1. KEuBr3 in No. 63: r2SCAN+rVV10 c-axis hole mass m_h,c 19 mₑ, effective mass of holes in the a direction 21 mₑ
2. LiTlCdSe3 in No. 8: r2SCAN+rVV10 hole mass along the b-axis 0.62 mₑ, hole effective mass at 13° from the c axis 0.82 mₑ, valence-band hole effective mass at an angle of 13° to the reciprocal axis a* 1.7 mₑ